DFT results

Q: What does DFT-HSE06 give for an In_Hf-Nb_Hf pair in baddeleyite-type hafnium oxide (lowest formation energy configuration for each q) (remark: not checked against measurements)?
A: The charge-state +1 relaxation volume, Fermi level pinned to the valence band edge is -0.1 Å^3 and the ΔV_rel (q = +1, EF = EC) is 0.0 Å^3.

Task: estimate the HSE06 on r2SCAN geometries result for an O atom (bonded to 2 In and 2 Zn; 3.47 Å from the defect) at interstitial H (charge +1; as a hydroxyl; nearest metals In at 2.6 Å, In at 2.6 Å, In at 2.6 Å, Ga at 2.7 Å and In at 2.8 Å) in amorphous phase of In-Ga-Zn-O with 3:1:1 cation stoichiometry (remark: such values missed their lab check; a learned potential made the glass; includes a lasting rearrangement of the glass).
Answer: C_Q (e²qQ/h) of ¹⁷O 2.01 MHz

Q: What does DD-r2SCAN + one-dimensional multiphonon theory with HSE06 coupling give for a Mo_Al center in alpha-alumina (spin-polarized, total moment 1 μB at charge state -2 and 0 μB at charge state -3) (remark: depends on where the coupling is taken; such values missed their lab check badly, and real capture can be far faster)?
A: The direct nonradiative multiphonon electron capture cross section at T = 300 K, initial charge state -2 is 5.7e-22 cm².

Q: What does harmonic transition-state theory on RPBE//rev-vdW-DF2 give for the elementary step SiHCl3(ads) → SiCl3(ads) + H(ads) on CsCl-structured RuSi(110) terminated by both Ru and Si, at Ru precoverage of 16.5 nm⁻² (supercell area of 0.97 nm²) (remark: the program warned about an electronic state; the saddle is mainly another motion than the bond's breaking; may be too fast, as any rise to the separated fragments isn't counted)?
A: The log10 of the reactive sticking probability at 300 °C is -7.3.

Task: estimate the PBE0-D3(BJ)//ωB97X-D3(BJ) result for gas-phase ligand exchange between SiH3N(CH3)2 and SiCl(CH3)3 to form SiH2ClN(CH3)2 and SiH(CH3)3 (remark: not checked against measurements).
Answer: enthalpy change of the reaction at 298 K 0.8 kJ/mol

Q: What does DFT-PBEsol give for the band of the C-H stretch of CH bonded to two C and Ru (5 modes per cell) at the reacting site after the step RuCp2 → Ru(C5H5)* + C5H5* on O/Ir(111) at θ = 1/4 ML, fcc hollow sites, (2×2) (1.0 nm² surface cell) (remark: such values missed their lab check in r2SCAN+rVV10; the product may have lower forms)?
A: The harmonic freq. (intensity-weighted avg.) is 3159 cm^-1.

Q: What does r2SCAN+rVV10 give for a single Sn adatom on bare Si(100), with buckled dimers (p(2×2))?
A: The shortest adatom–Si bond length at the global-minimum site is 2.67 Å, the Δz from the clean surface's topmost atom, at the most stable binding site is 0.98 Å, the Bader charge q in the most favorable site is 0.41 e and the abs(ms) of the adatom from Hirshfeld partitioning, lowest-energy adsorption site is 0.01 Bohr magnetons.

Task: estimate the rev-vdW-DF2 result for an ordered monolayer of the carboxylic acid C11H5F17O2 (R-COOH → RCOO* + ½ H2, R = 1H,1H,2H,2H-perfluorodecyl) on pristine (0001) facet of Ti (coverage 2.25 molecules nm⁻², 1 per surface cell) (remark: not checked against measurements; r2SCAN+rVV10's magnetism here may be an artefact; a carboxylate has bent over, and binds through its carbon too; without spin, though the layer may be magnetic).
Answer: energy change per molecule on reaction of the gas with the uncoated surface (negative if energy is released) -5.63 eV and monolayer formation energy per unit area from the uncoated surface and the gas (negative if favourable) -12.7 eV/nm²

Task: estimate the DD-PBE0 on HSE06 geometries result for a Cl_O-Mg_Zr pair in monoclinic zirconia (P21/c, no. 14) (charge -2, spin 1/2, on the O site with 3 Zr at a mean 2.09 Å, about C1 symmetry, nucleus: Mg with 5 O at 1.97 to 2.25 Å and 1 Cl at 2.35 Å, part of the defect, 4.63 Å from the atom with the most spin) (remark: the isotropic part lacks core polarization).
Answer: ²⁵Mg Fermi contact term a_iso 0.03 MHz and ²⁵Mg axial hyperfine parameter b (A∥ = a + 2b) -0.03 MHz

Q: What does DFT-HSE06 give for B on Mg's site next to F on O's site in MgO (Fm-3m) (charge +1, spin 1/2, about Cs symmetry, nucleus: O with 1 B at 1.53 Å and 5 Mg at 2.09 to 2.40 Å, 1.53 Å from the atom with the most spin, mean of 2 alike)?
A: The oxygen-17 hyperfine interaction tensor eigenvalue closest to zero is -62.5 MHz, the ¹⁷O HFC principal value Aii (second largest in magnitude) is -63.0 MHz, the principal component of A(¹⁷O) with the largest absolute value is -84.8 MHz and the core contribution to the ¹⁷O Fermi contact term is 3.89 MHz.

Q: What does RPBE ΔSCF on r2SCAN+rVV10 geometries give for a Si atom (in C4H12NSi; bonded to N and 2 C, and to 3 Ta of the surface) of reacted SiMe2(NMe2)2 (split into C4H12NSi (on Ta), C2H5N (on Ta) and H (on Ta)) on pristine tantalum (110) substrate (at a coverage of 0.81/nm²) (remark: not checked against measurements; other products may be lower)?
A: The core-level Si 2p3/2 binding-energy shift (relative to Si bonded to 2 N and 2 C in gaseous SiMe2(NMe2)2, after adding the adsorbate-free surface's work function) is -0.98 eV.

Task: estimate the DFT-r2SCAN result for the 13 O atoms (those within 4 Å of the defect) at interstitial H (charge -1; as H on metal; nearest metals Ga at 1.5 Å, Ga at 2.5 Å, Ga at 2.8 Å, Ga at 3.0 Å and Ga at 3.2 Å) in amorphous Ga2O3 (remark: not checked against measurements; a learned potential made the glass; usually not the lowest form at this charge; includes a lasting rearrangement of the glass; without the cell's charged background, about 0.2 eV higher per unit of positive charge).
Answer: average initial-state O 1s BE shift vs. the same atoms in the defect-free cell -0.20 eV

Q: What does PBEsol on r2SCAN geometries give for vacancy-mediated Fe diffusion in titanium silicon carbide (P63/mmc, no. 194) (Si-site substitutional–vacancy pair, vacancy also on the Si site) (remark: the same calculation in r2SCAN missed its lab check; a lower path may be missing)?
A: The diffusion activation energy at constant vacancy concentration is 0.91 eV.

Task: estimate the r2SCAN with HSE06 band edges result for a Ta_i center in Zn4SeS3 (P-43m, no. 215) (ordered alloy) (remark: a lower state may be missing; a charge may not be stable; a further charge may be stable).
Answer: highest stable defect charge state 5 e

Q: What does r2SCAN+rVV10 on rev-vdW-DF2 geometries give for an ordered monolayer of the silanetriol C6H8O3Si (O-H* + R-Si(OH)3 → O-Si(OH)2R* + H2O, R = phenyl) on hydroxylated wurtzite ZnO(0001), with 5.6 bridging OH per nm² (coverage 3.7 molecules nm⁻², 2 per surface cell) (remark: this kind of calculation missed its lab check; the polar slab has an unscreened field; such changes were mostly too negative; the silanes aren't cross-linked; protons moved, so the layer isn't quite the equation's product; includes a rearrangement of the surface)?
A: The surface-dipole contribution to the work function change on coating (vacuum-level step, no band bending) is 1.46 eV.

Task: estimate the r2SCAN-D4/SMD//B3LYP-D4 result for the aqueous cleavage of the Ta-O bond of TaO(OH)2-OTaO(OH)2 (a cluster model of Ta2O5) by F⁻ (1 further explicit water, etchant at 1 mol/L, a path on which the metal first binds the new group) (remark: this method missed its lab check; the change with temperature is unreliable; the metal has fewer neighbors than in many solids, so may react far more easily than its film; the metal may hold too few waters; with so few waters the barrier may be far off; ωB97M-V's barriers on metals are below measured ones; forms with a further bridge, which can be much lower, were left out).
Answer: log₁₀(k_TST/s⁻¹) per bond (80 °C, [etchant] = 1 M) 6.3